Computed values

Crystal, Case, Functional, Remark, Nuclear quadrupole coupling constant C_Q of ¹⁷O [MHz], Quadrupole asymmetry parameter η
amorphous oxide with a metal composition of In:Ga:Zn = 2:1:2, "O atom (bonded to 1 In, 1 Ga and 2 Zn; 3.70 Å from the defect) at an O vacancy (charge +2; the missing O was bonded to 2 In and 1 Zn; nearest metals In at 2.2 Å, In at 2.3 Å, Zn at 2.5 Å, Zn at 2.9 Å and Ga at 3.5 Å)", r²SCAN, such values missed their lab check; a learned potential made the glass, -1.11, 0.47